Calculated properties

LAK on r²SCAN geometries gives an O atom (bonded to 2 In and 1 Zn; 3.59 Å from the defect) at an O vacancy with one H 4.1 Å away (charge +1; as H on metal; the missing O was bonded to 2 Ga and 1 Zn; the metals nearest to the vacant site are Zn at 2.0 Å, Ga at 2.5 Å, Ga at 3.3 Å, In at 3.6 Å and In at 3.7 Å) in low-density amorphous InGaZnO4 (4.75 g/cm³) (remark: such values missed their lab check; a learned potential made the glass; includes a lasting rearrangement of the glass) a quadrupole coupling C_Q of ¹⁷O of 5.03 MHz. DD-r²SCAN predicts that a vacancy of N next to interstitial H in β-Si3N4 in P63/m (on the N site with 3 Si neighbours at a mean 1.74 Å, net spin 1 μB at charge -1 and 0 μB at charge -2, in a metastable form at charge -1) (remark: one charge is never the lowest (negative U); such barriers missed their lab check, and real ones can be far lower) has a classical capture barrier from the configuration-coordinate curves (electron capture at charge -1) of 0.80 eV, a Marcus capture barrier (electron capture at charge -1) of 0.81 eV and a Marcus capture barrier (hole capture at charge -2) of 1.92 eV. transition-state theory on RPBE//r²SCAN+rVV10 predicts that the etch step (*C)2(*CH)CH + H2O(g) → (*C)(*CH)CH(OH) + *CH (H2O breaking the C-C back bond) on diamond(100)-(2×1), with one H on each dimer atom (supercell cross-section 1.01 nm²) (remark: r2SCAN+rVV10 missed its lab check on barriers) has a log10 of the rate of crossing the barrier in s⁻¹ (from the gas at 1 Torr, per free site, 25 °C) of -87.2, a log10 of the rate of crossing the barrier in s⁻¹ (from the gas at 1 Torr, per free site, 250 °C) of -48.4 and a log10 of the rate of crossing the barrier in s⁻¹ (from the gas at 1 Torr, per free site, 600 °C) of -27.6. HSE06 gives the chlorine-on-oxygen substitutional defect in amorphous indium-gallium-zinc oxide (In:Ga:Zn molar ratio of 4:2:3) (relative to half a molecule each of Cl2 and O2, electron chemical potential at the CBM, O site originally bonded to In at 2.05, 2.10 and 2.11 Å) (remark: a learned potential made the glass; not checked against measurements; one site in one model; includes a lasting rearrangement of the glass) a formation energy (charge +1) of 1.40 eV.